| compound | space group | case | functional | remark | result | lab value |
|---|---|---|---|---|---|---|
| Co2GaGe | Fm-3m | - | DFT-r2SCAN | - | bulk modulus 182 GPa | - |
| HgCdAs4O12 | C2/m | - | G0W0@r2SCAN | - | theoretical band gap by G0W0 3.62 eV | - |
| Mg7Cd2O9 (magnesium cadmium oxide) | Immm | - | DFT-r2SCAN | - | bulk modulus 159 GPa | - |
| Sn3Sb2SeI4 | R3m | (0001) surface | r2SCAN+rVV10 | - | surface energy 0.11 J/m² | - |
| ScHSe | P-6m2 | - | DFT-PBEsol | - | density 5.17 g/cm³; energy above competing phases -112 meV/atom | - |
| ZnZrSe2S | P-3m1 | - | DFT-r2SCAN | - | theoretical band gap 0.94 eV | - |
| CuMg4O5 | Pnnm | compare: mixture | LDA against the same mixture relaxed again | - | energy in LDA above the mixture of its competing phases 46 meV per atom | - |
| MgSb2O4 | P42/mbc | - | DFT-r2SCAN | - | magnetic moment 0.00 μB per atom | - |
| AlPa2TaN6 | P21/c | - | DFT-r2SCAN | - | theoretical band gap 1.02 eV | - |
| KLiPt3Zn2Ga3 | P4/nmm | - | r2SCAN+rVV10 | - | volume 17.7 Å³ per atom | - |
| Na2Ti2As2O | I4/mmm | face: (0 0 1) | DFT-r2SCAN | - | mean surface energy of the equilibrium shape 0.54 J/m²; share of the equilibrium shape on its main form of face 60 %; flatness of the equilibrium shape 3; elongation of the equilibrium shape 1; sphericity of the equilibrium shape 0.76; formation energy of a 5 nm particle -1.341 eV per atom | - |
| CuGaSeS | I212121 | - | r2SCANh | - | formation energy -0.69 eV per atom | - |
| Ca6Pd16Al7 | Fm-3m | - | DFT-r2SCAN | - | bulk modulus 109 GPa | - |
| LiBe2InTe4 (lithium beryllium indium telluride) | I-4 | - | r2SCAN+rVV10 | - | bulk modulus 45 GPa | - |
| Cu2HgSnTe3Se | Cm | - | r2SCAN+rVV10 | - | bulk modulus 54 GPa | - |
| AuScO2 (gold scandium oxide) | R-3m | - | DFT-HSE06 | - | complexity factor of the holes in HSE06 10.6; hole mass in HSE06, in the lightest direction 0.34 mₑ; hole mass in HSE06, in the heaviest direction 1.85 mₑ; least vertical distance from the holes' band to the next, near its edge, in HSE06 1.58 eV; assured complexity factor of the holes in HSE06 10.6; assured density-of-states mass of the holes in HSE06 2.23 mₑ | - |
| Ge5TeSe4 | C2/m | - | DFT-r2SCAN | - | density 5.78 g/cm³; energy above competing phases 104 meV/atom; cohesive energy 3.28 eV/atom | - |
| Ni2Zn14Si17P31 | P2 | - | DFT-r2SCAN | the magnetic order is undecided | magnetic moment 0.00 μB per atom | - |
| Hf8Te7 | I4mm | - | r2SCAN+D4 | the magnetic order is undecided | largest atomic moment 0.08 μB; magnetisation 0.02 T; size of the spin polarisation at Fermi level 11 %; lead of parallel spins over the best other order 0.0 meV per magnetic atom | - |
| TaNbSi (tantalum niobium silicide) | Pnma | (210) face | DFT-r2SCAN | on (210), C next to Nb, H to Nb and Ta | barrier to splitting adsorbed CH4 in r2SCAN 0.35 eV; barrier to splitting gaseous CH4 in r2SCAN 0.18 eV; transition-state energy for splitting CH4 in r2SCAN 0.18 eV | - |
| Al4Mo5ReN12 | Amm2 | - | DFT-PBEsol | - | bulk modulus 281 GPa | - |
| Bi2Cr5O18 | P1 | - | DFT-HSE06 | - | theoretical band gap 2.88 eV | - |
| NaLiSnTe2 (sodium lithium tin telluride) | Pnma | - | r2SCAN+rVV10 | - | magnetic moment 0.00 μB per atom | - |
| Rb2FeO4 (rubidium iron oxide) | Pnma | - | r2SCAN+U | - | volume 18.2 Å³ per atom | - |
| InAsO4 | Cmcm | - | DFT-r2SCAN | - | volume 13.1 Å³ per atom | - |
| Li2MgNi3O8 (lithium magnesium nickel oxide) | P4_332 | (100) face, another cut, no spin | DFT-r2SCAN | may be polar | surface energy 1.56 J/m² | - |
| NaBaCuSe2 | Fddd | (117) surface | DFT-r2SCAN | perhaps lowered by a distortion | surface energy 0.33 J/m² | - |
| Y6Zr21C26 (yttrium zirconium carbide) | Fm-3m | - | DFT-r2SCAN | - | largest atomic moment 0.02 μB; magnetisation 0.02 T; size of the spin polarisation at Fermi level 8 % | - |
| Cd2Mn3O8 (cadmium manganese oxide) | C2/m | - | a search for hops corrected in HSE06 (with a learned potential, which alone relaxed some or all structures) | here with no correction for the supercell's size | migration barrier for interstitial Cu along the easiest path, by HSE06 0.34 eV | - |
| Sr2AlO3Cl (001) surface | P4/nmm | - | r2SCAN+rVV10 | - | semilocal ionisation energy 6.13 eV; semilocal electron affinity 1.89 eV | - |
| cubic perovskite LiBaH3 | - | - | DFT-r2SCAN | - | density 3.82 g/cm³; cohesive energy 2.75 eV/atom | density = 3.756 g/cm³ (perovskite, X-ray powder diffraction) |
| Ti4C3N | R-3m | - | DFT (LDA) | - | magnetic moment 0.00 μB per atom | - |